Calculated properties

[isotropic Eliashberg theory in r²SCAN] tetragonal Mo5Si3 (space group No. 140), spin-orbit: if heavy: superconducting temperature by isotropic Eliashberg theory in r2SCAN, with any correction for spin-orbit coupling = 1.3 K